the trigonal Ni₃ZnGaAl (112̄0) surface [#156] was studied in RPBE (remark: on (11−20), next to Ni), where its barrier to splitting gaseous H2 in RPBE equals 0.31 eV and its transition-state energy for splitting H2 in RPBE equals 0.31 eV.